Al1 B3 Ga2 N2 P4 (space group Cm, #8)
functional: DFT (PBEsol)
mean distance from the P site to its first shell of neighbours: 2.082 Å